Computed values

MnGaO3 (Cmcm)
functional: r²SCAN+U shifted to the HSE06 gap
E_onset (direct absorption, α = 1/μm): 3.31 eV
calculated absorption edge offset above E_g: 0.29 eV
E_onset (direct absorption, α = 10/μm): 4.44 eV
direct-transition absorption coefficient α(589 nm): 0.00 per μm
limiting efficiency of a 0.5-micrometre-thick solar cell based on the direct absorption spectrum: 2.0 %

triclinic C5H6AgClN4O6 (#2)
functional: r²SCAN+rVV10 shifted to the HSE06 gap
E_onset (direct absorption, α = 1/μm): 4.11 eV
calculated absorption edge offset above E_g: 0.11 eV
E_onset (direct absorption, α = 10/μm): 4.92 eV
direct-transition absorption coefficient α(589 nm): 0.00 per μm
limiting efficiency of a 0.5-micrometre-thick solar cell based on the direct absorption spectrum: 0.0 %

tetragonal Ga2LiNaCl8 (#119)
functional: r²SCAN+rVV10 shifted to the HSE06 gap
E_onset (direct absorption, α = 1/μm): 5.77 eV
calculated absorption edge offset above E_g: 0.09 eV
E_onset (direct absorption, α = 10/μm): 6.33 eV
direct-transition absorption coefficient α(589 nm): 0.00 per μm
limiting efficiency of a 0.5-micrometre-thick solar cell based on the direct absorption spectrum: 0.0 %

monoclinic CeSrCs2O4 (#10)
functional: r²SCAN shifted to the HSE06 gap
E_onset (direct absorption, α = 1/μm): 4.20 eV
calculated absorption edge offset above E_g: 0.27 eV
E_onset (direct absorption, α = 10/μm): 4.55 eV
direct-transition absorption coefficient α(589 nm): 0.00 per μm
limiting efficiency of a 0.5-micrometre-thick solar cell based on the direct absorption spectrum: 0.0 %